DFT results

Calculations on Si-site C in zinc-blende Ge0.5Si0.5 (ordered model, charge q = 0) with HSE06 yield a C–Ge distance to the 4 nearest Ge neighbors of 2.11 angstrom and a radial force constant kr between C and each of its 4 nearest Ge neighbours of 5.3 eV/Å².